Simulation summary

(CH3)3CNH2* dissociation to (CH3)3CNH* + H* on the HfN(100) surface exposing both Hf and N by rev-vdW-DF2 (remark: this method missed its lab check; the barrier may be too low, as DFT didn't follow the whole path) => activation barrier from the adsorbed reactant 0.98 eV, energy of the transition state relative to the gas-phase reactant -0.29 eV
β-Si3N4(0001) with 6.0 NH2 and 6.0 NH per nm², reaction N-Ta(NtBu)(NEt2)2* + N2H4 → N-Ta(NtBu)(NEt2)(NHNH2)* + HNEt2 (co-reactant's ligand exchange; following N-H* + Ta(NtBu)(NEt2)3 → N-Ta(NtBu)(NEt2)2* + HNEt2; the grafted Ta is bonded to one NH of the surface), 1.50 nm² cell by r²SCAN+rVV10 (remark: this method missed its lab check on barriers; a higher saddle may lie on the way) => activation barrier (from the adsorbed state) 0.96 eV, transition-state energy (relative to the separated reactants) 0.36 eV, reverse barrier (from the adsorbed products) 0.46 eV
rutile SnO2 in P42/mnm, aluminum incorporated on the tin sublattice next to aluminum incorporated on the tin sublattice, charge 0, spin 1, about C1 symmetry, nucleus: Sn with 6 O at 2.06 to 2.10 Å, 3.54 Å from the atom with the most spin by DD-PBE0 on HSE06 geometries (remark: the isotropic part lacks core polarization) => isotropic ¹¹⁹Sn hyperfine coupling a 14.8 MHz, axial ¹¹⁹Sn hyperfine coupling b (A∥ = a + 2b) -0.41 MHz
amorphous mixed oxide of indium, gallium and zinc in the atomic proportions 1:2:1, O atom (bonded to 4 In; 3.43 Å from the defect) at interstitial H (charge +1; as a hydroxyl; nearest metals Zn at 2.4 Å, Ga at 2.4 Å, In at 2.6 Å, In at 2.6 Å and In at 2.7 Å) by HSE06 on r²SCAN geometries (remark: such values missed their lab check; a learned potential made the glass) => quadrupole coupling C_Q of ¹⁷O -2.27 MHz
MgO in Fm-3m, Cr on Mg's site, charge +1, spin 3/2, about Oh symmetry, nucleus: Cr with 6 O at 2.02 Å, part of the defect and with the most spin by HSE06 => net spin on the atom (in its Voronoi cell) 2.847 electrons, net s spin on the atom (in its PAW sphere) 0.022 electrons, net p spin on the atom (in its PAW sphere) 0.027 electrons, net d spin on the atom (in its PAW sphere) 2.812 electrons
ligand redistribution SiHCl3(g) + Ga(CH3)3(g) → SiHCl2CH3(g) + Ga(CH3)2Cl(g) by ωB97M-V//ωB97X-D3(BJ) (remark: not checked against measurements) => activation enthalpy at 298 K (from separated reactants, singlet path) 89.5 kJ/mol
gaseous SnH3F, name: fluorotrihydridotin by binary-encounter-Bethe (BEB) theory on G0W0 levels//ωB97X-D3(BJ) (remark: not checked against measurements) => electron-impact ionization rate coefficient (Maxwellian electrons, kT = 2 eV) 6.6e-17 m³/s, electron-impact ionization rate coefficient (Maxwellian electrons, kT = 3 eV) 7.5e-16 m³/s, electron-impact ionization rate coefficient (Maxwellian electrons, kT = 5 eV) 6.2e-15 m³/s, electron-impact ionization rate coefficient (Maxwellian electrons, kT = 10 eV) 3.7e-14 m³/s
AlN(0001), with OH on three in four of the top Al atoms and H2O on the rest, Cl atom (bonded to Si; accepting 2 H bonds from O; one of 2 alike) of intact adsorbed SiH2Cl2, coverage 1.00 per nm² by r²SCAN on r²SCAN+rVV10 geometries (remark: the slab has an unscreened polarization field; the surface is metastable, as it has a lower form; at best metastable, as a reacted form is lower; a bond of the surface opens) => Bader charge of Cl (ground state) -0.75 e, Bader charge of Cl (with the core hole, counting its charge) 0.01 e, adsorbate's gain of Bader electrons with the core hole (which overstates the charge transfer) 0.16
a single Mn adatom on bare Si(100), with buckled dimers (p(2×2)), unreacted with the surface by rev-vdW-DF2 (remark: the same calculation in r2SCAN+rVV10 missed its lab check; the intact adatom is only metastable) => binding energy against the free atom (positive if bound) 2.83 eV
In-Zn-O in the amorphous phase (In:Zn at. ratio 1:2), O atom (bonded to 2 In and 2 Zn; 3.95 Å from the defect) at an O vacancy (charge +2; the missing O was bonded to 1 In and 3 Zn; nearest metals Zn at 1.6 Å, Zn at 2.2 Å, Zn at 2.2 Å, In at 3.2 Å and In at 3.3 Å) by LAK on r²SCAN geometries (remark: such values missed their lab check; a learned potential made the glass; includes a lasting rearrangement of the glass) => quadrupole coupling C_Q of ¹⁷O -1.56 MHz
single Ni-for-Ti substitution 0.4 Å under the mixed Si–Ti termination of TiSi(210), axes b < c < a by RPBE on rescaled rev-vdW-DF2 geometries (remark: the same calculation in rev-vdW-DF2 missed its lab check on pure metals) => substitution energy (Ni taken from ferromagnetic solid Ni, Ti returned to solid Ti) 0.80 eV, segregation energy (from the like site 5.1 Å deep, negative if this site is favored) -1.25 eV
the gas-phase dissociative ionization e⁻ + SnF4(NH3) → SnF3(NH3) + F⁺ + 2 e⁻ by CCSD(T)//ωB97X-D3(BJ) (remark: not checked against measurements) => thermochemical threshold energy at 0 K 22.26 eV
free-standing (100) slab of tetragonal (P42/nmc) Hf0.5Zr0.5O2 with 8 cation layers, hkl for a 3.6 × 3.6 × 5.2 Å cell, Hf/Zr planes alternating, 3 × (O → 2 F) per face per 37 Å² by r²SCAN+rVV10 (remark: not checked against measurements; it may have no barrier to the lower form; only metastable; the k-mesh can miss a band edge) => electron affinity (from the bulk band edge, face with the lower vacuum level) 5.09 eV
amorphous Si46N32C26H28 (SiCN:H, [H] = 21 at.%), reaction Si-H + H2 → Si-H + H2 of one molecule with one Si-H bond, at one 1.49 Å bond picked as typical, with the attacked Si bonded to 1 H, 1 N and 2 C, and the leaving H to 1 Si, in the product by r²SCAN+rVV10 (remark: the glass is a bond-switching model) => distance from the attacked Si to the molecule's attacking H 1.49 Å
Cu monomer on a monolayer of Ru strained pseudomorphically to Mo(110) by transition-state theory on PBEsol with r²SCAN+rVV10's prefactor (remark: not checked against measurements; the added element's arrangement is assumed) => rate per path of hopping in the easiest direction (25 °C) 400 s⁻¹, rate per path of hopping in the easiest direction (100 °C) 40000 s⁻¹, rate per path of hopping in the easiest direction (250 °C) 7.8e+06 s⁻¹
hydroxylated α-cristobalite SiO2(101) (single silanols, 4.9 OH/nm²), band of the Si-O stretch of O bonded to Mg and Si (the higher in wavenumber of 2 such; one mode per cell) at the reacting site before the step Mg-O-H* + HfCl4 → Mg-O-HfCl3* + HCl (earlier: MgCp2 binds at O-H and loses Cp as CpH, then H2O replaces the grafted group's Cp with OH, releasing CpH), 1.6 nm² surface cell by PBEsol (remark: not checked against measurements; other bonds also changed, which the equation doesn't show; rough, from few k-points) => infrared intensity (per cell, summed over both in-plane directions) 110 km/mol
trigonal YOF, interstitial chromium by DD-RSH-CAM (remark: a lower state may be missing; less sure for a partly filled d or f shell; a charge may not be stable; the host's gap may be too wide; this method missed its lab check) => transition level above valence band (+1/0) 7.17 eV, transition level below conduction band (+1/0) 1.35 eV
In-Zn-O in the amorphous phase (In:Zn at. ratio 2:1), In atom (bonded to 4 O; to 5 O without the defect; 2.24 Å from the defect) at an O vacancy (charge 0; the missing O was bonded to 3 In and 1 Zn; nearest metals In at 1.2 Å, In at 2.2 Å, In at 2.4 Å, Zn at 2.6 Å and In at 3.6 Å) by r2SCAN (remark: such values missed their lab check, which had only other elements; a learned potential made the glass; it may ionize in a larger cell) => quadrupole coupling C_Q of ¹¹⁵In -186 MHz, field-gradient asymmetry η 0.40
amorphous mixed oxide of indium, gallium and zinc in the atomic proportions 10:1:1, 6 Zn atoms, quenched structure 7, no defects by r2SCAN (remark: such values missed their lab check; a learned potential made the glass) => mean size of the quadrupole coupling C_Q of ⁶⁷Zn (over all) 27.4 MHz
amorphous In-Ga oxide (In:Ga = 2:1), In atom (neighbours O at 2.03, 2.04, 2.11, 2.16 and 2.19 Å; nearest metal In at 3.13 Å), defect-free, quenched sample 4 by LAK ΔSCF on r²SCAN geometries (remark: not checked against measurements; a learned potential made the glass) => core-level In 3d binding-energy shift (relative to its element's mean in the defect-free film) -0.44 eV
Ta_Zn-doped MgZnO2 (Pmc21) at 6.25% site fraction, 1.3×10²¹ Ta/cm³, ordered alloy host, neutral periodic dopants, undoped r2SCAN lattice kept, Wyckoff site symmetry m, no SOC by HSE06 on r²SCAN geometries (remark: not checked against measurements; another form is close in energy, and other methods may prefer it; its carriers are neither clearly free nor bound; the conduction band edge is ill-defined) => shift on doping of the lowest level into which the conduction band edge splits -1.120 eV, spectral weight of the lowest level into which the conduction band edge splits 46 %, shift on doping of the second-lowest level into which the conduction band edge splits 0.529 eV, spectral weight of the second-lowest level into which the conduction band edge splits 48 %
pristine (111) facet of Pd, ordered monolayer of the thiol C4H10S (R-SH → RS* + ½ H2, R = butyl) by optB88-vdW on rev-vdW-DF2 geometries (remark: not checked against measurements; r2SCAN+rVV10's magnetism here may be an artefact; a small difference, which magnifies errors) => reaction energy per added molecule (on going from 3.81 to 4.36 per nm², negative if favourable) -1.3 eV, reaction energy per added molecule (on going from 4.36 to 5.09 per nm², negative if favourable) -1.3 eV
Ni atom inserted into amorphous SnO2, most stable site in each amorphous cell, cell-averaged by r2SCAN (remark: not checked against measurements; a learned potential made the glass; charge or spin leaves the guest in some cells) => transition level above valence band (+3/+2) 0.61 eV
reaction TiCpCl3(g) + 3 Al(C2H5)3(g) → TiAl(s) + AlCp(g) + AlCl3(g) + 9 C2H4(g) + 9/2 H2(g) by CCSD(T) with measured sublimation enthalpies and rev-vdW-DF2's formation energy of the solid => reaction enthalpy at 298 K 8.19 eV
amorphous mixed oxide of indium, gallium and zinc in the atomic proportions 1:1:2, O atom (bonded to 1 In, 1 Ga and 1 Zn; 3.41 Å from the defect) at interstitial H (charge -1; as H on metal; nearest metals Zn at 1.6 Å, Ga at 1.7 Å, Ga at 3.5 Å, In at 3.5 Å and In at 3.6 Å) by LAK on r²SCAN geometries (remark: such values missed their lab check; a learned potential made the glass; usually not the lowest form at this charge) => quadrupole coupling C_Q of ¹⁷O 4.41 MHz
aqueous-phase [Pt(NO3)2(H2O)2], square planar, singlet, ligand bound by 2 O; ligand, in any protonation state: nitrate by B3LYP-D4/C-PCM with no outer waters => O-H bond length of the most positive H 0.975 Å, zero-point energy 222.7 kJ/mol, coordination number of Pt 4
second intermediate in the aqueous cleavage of the Si-Si bond of Si(OH)2-Si on an edge of a ten-atom cage cut from silicon and capped with H, as on a (100) face (a cluster model of silicon) by water (helped by H3PO4), 3 further explicit waters, etchant at 1 mol/L, associative path; at this point: with the bond broken and a new group on the center by B3LYP-D4/C-PCM => Si-Si distance (bond to the leaving group) 4.247 Å
perovskite-structured KNbO3, R3m film in (110) orientation, strained 0% along both in-plane directions, a ≤ b in the pseudocubic basis by PBEsol (remark: the same calculation in r2SCAN+rVV10 missed its lab check; the cell is polar, so this may be a frozen ferroelectric's response; one mode may be slightly unstable; r2SCAN+rVV10 missed a lab check of how strain shifts anatase's soft mode) => soft-mode frequency along a 205 cm-1, soft-mode frequency along b 205 cm-1, soft-mode frequency along c 204 cm-1, soft-mode share of the ionic permittivity along a 0.71, soft-mode share of the ionic permittivity along b 0.71, soft-mode share of the ionic permittivity along c 0.74
Ga-Zn-O in the amorphous phase (Ga:Zn at. ratio 5:1), Ga atom (bonded to 5 O; 3.23 Å from the defect) at interstitial H (charge -1; as H on metal; nearest metals Ga at 1.6 Å, Ga at 1.7 Å, Ga at 2.8 Å, Ga at 3.0 Å and Ga at 3.1 Å) by r2SCAN (remark: not checked against measurements; a learned potential made the glass; usually not the lowest form at this charge; without the cell's charged background, about 0.2 eV higher per unit of positive charge; with the core hole its sign may differ) => initial-state Ga 1s binding-energy shift (relative to its element's mean in the defect-free film) -0.05 eV, initial-state Ga 1s binding-energy shift (relative to the same atom without the defect) -0.06 eV
P6₃mc phase of ZnO with 1.39% of its zinc atoms replaced by thallium (5.9×10²⁰ cm⁻³), periodic array of neutral dopants, at the undoped r2SCAN lattice, no spin-orbit coupling by r2SCAN (remark: not checked against measurements; its carriers are neither clearly free nor bound) => shift of the valence band edge on doping (aligned at the host's cores) -0.001 eV, spectral weight kept by the valence band edge 98 %, share of the valence band edge on Tl 0.1 %, spin splitting of the valence band edge (minority minus majority) 0.008 eV
reaction Co(EtCp)2* → Co(EtCp)* + (EtCp)* on Si-terminated CoSi2(111) precovered with 4.7 I per nm², supercell area of 1.49 nm² by r²SCAN+rVV10//rev-vdW-DF2 (remark: the same calculation in rev-vdW-DF2 missed its lab check on clean surfaces' barriers; DFT didn't follow the whole path) => energy of the transition state relative to the gas-phase reactant 0.70 eV
interfacial Sn at coincident Mo(110)/3C-SiC(111) (Si-terminated), area per solute 0.84 nm², supercell with 6:5 surface cells, rotation angle 19.5°, in-plane strains in SiC of 2.3% and 0.2% by r2SCAN (remark: not checked against measurements; an idealized interface, with no sites tried inside the SiC) => segregation energy from a substitutional site in bulk Mo (negative if bound) (most stable site) -0.17 eV